DFT results

Task: estimate the DFT (r2SCAN) result for Bi2 Ca2 O7 (Imma).
Answer: formation energy -1.86 eV/atom

Q: What does DFT (r2SCAN) give for Ta8CoSi3 (P422)?
A: The formation energy is -0.53 eV/atom.

Q: What does DFT (r2SCAN) give for Al1 Ga1 Ru3 Zn1 (P4mm)?
A: The formation energy is -0.31 eV/atom.

Q: What does DFT (r2SCAN) give for ErSi (erbium monosilicide) (Cmcm)?
A: The formation energy is -0.90 eV/atom.

Q: What does DFT (r2SCAN) give for Al1 Mg1 Na1 S4 Zn1 (I$\bar{4}$)?
A: The formation energy is -1.33 eV/atom.

Task: estimate the DFT (r2SCAN) result for O3 Ti1 V1 (R$\bar{3}$).
Answer: formation energy -2.99 eV/atom

Task: estimate the DFT (r2SCAN) result for Bi2 In2 O7 (Fd$\bar{3}$m).
Answer: formation energy -1.16 eV/atom

Q: What does DFT (r2SCAN) give for Ho1 Mg1 Pt1 (P$\bar{6}$2m)?
A: The formation energy is -1.04 eV/atom.

Task: estimate the DFT (r2SCAN) result for B3 V1 W1 (Cmcm).
Answer: formation energy -0.60 eV/atom

Task: estimate the DFT (r2SCAN) result for Co2 Fe1 Mn5 Ni4 (P4/mmm).
Answer: formation energy -0.22 eV/atom

Q: What does r²SCAN+rVV10 give for B10 C6 Sc5 Ti6 (P$\bar{3}$m1)?
A: The formation energy is -0.94 eV/atom.

Task: estimate the DFT (r2SCAN) result for Al1 Ni1 Sc1 (Cmcm).
Answer: formation energy -0.62 eV/atom

Q: What does r²SCAN+rVV10 give for Cu1 Sn3 Ti5 (P6$_{3}$/mcm)?
A: The formation energy is -0.41 eV/atom.

Task: estimate the DFT (r2SCAN) result for Cu4 Ga1 Y1 (Cmmm).
Answer: formation energy -0.32 eV/atom

Task: estimate the DFT (r2SCAN) result for C2 Pa1 Y1 (I4$_{1}$/amd).
Answer: formation energy -0.57 eV/atom

Task: estimate the DFT (r2SCAN) result for Al1 C4 Ti2 W2 Zr1 (P6$_{3}$/mmc).
Answer: formation energy -0.61 eV/atom